Computed values

At the PBEsol level, SnZrO3 (Pm-3m) shows an isotropic Poisson ratio (VRH) of 0.303, a longitudinal wave velocity of the polycrystalline aggregate of 6.708 km/s, a transverse elastic wave velocity in the polycrystal of 3.563 km/s and a Θ_D (elastic) of 491.1 K.
At the SCAN level, cubic perovskite CsCuCl3 shows an isotropic Poisson ratio (VRH) of 0.265, a longitudinal wave velocity of the polycrystalline aggregate of 4.201 km/s, a transverse elastic wave velocity in the polycrystal of 2.375 km/s and a Θ_D (elastic) of 273.5 K. Experimentally, CsCuCl3 (hexagonal perovskite, high-temperature phase, P63/mmc) has a transverse speed of sound of 440 m/s (434 K, soft c44 mode, long-wavelength limit, just above Jahn-Teller transition, approximate, inelastic neutron scattering).
According to r2SCAN+rVV10, GeH (P-3m1) (on the lattice of SiH) (remark: doubtful: two programs disagree under rev-vdW-DF2) has an isotropic Poisson ratio (VRH) of 0.227.
At the LDA level, Si7C (P-43m) shows an isotropic Poisson ratio (VRH) of 0.225, an empirically predicted hardness H_V of 11.63 GPa, a longitudinal wave velocity of the polycrystalline aggregate of 9.164 km/s, a transverse elastic wave velocity in the polycrystal of 5.459 km/s and a Θ_D (elastic) of 703.2 K.